{"formula": "Mn₂Nb", "sg": "#139", "case": "spin polarization neglected", "xc": "r2SCAN+rVV10", "mass density [g/cm^3]": 8.63, "atomization energy per atom [eV per atom]": 4.20, "DOS at E_F [per eV per atom]": 1.291}
{"formula": "PtSi₃", "sg": "#166", "xc": "DFT (r2SCAN)", "mass density [g/cm^3]": 6.46, "decomposition energy ΔE_d (compound minus competing phases) [meV/atom]": 53, "atomization energy per atom [eV per atom]": 5.21, "DOS at E_F [per eV per atom]": 0.24}